Simulation summary

Within r2SCAN+rVV10, H$_2$O adsorbed on the hydroxylated monoclinic HfO$_2$ ($\bar{1}$11) surface (2.3 terminal OH/nm² and 2.3 bridging OH/nm²) (adsorbed as the whole molecule, 0.76 per square nanometre) is found to have a shortest bond from adsorbate O to surface Hf of 2.29 Å, a shortest hydrogen bond (O-H···O, from the adsorbate's H to the acceptor) of 1.65 Å and a largest change in O-H bond length on adsorption of 0.047 Å.